Calculated properties

1. 3R-MoS2 (R3m), Gd on Mo's site: r2SCAN+rVV10 gadolinium Bader net charge at a total defect charge of -1 1.62 e, gadolinium Bader net charge at a total defect charge of -2 1.59 e, gadolinium Bader net charge at a total defect charge of -3 1.56 e